Calculated properties

1. Hg3S2Se (space group P3m1, trigonal), P = 3 GPa: DFT (PBEsol) volume 25.4 Å³/atom
2. ScWPt2 (space group Amm2, orthorhombic): MACE-MPA-0 (machine-learned potential) E_f -0.57 eV/atom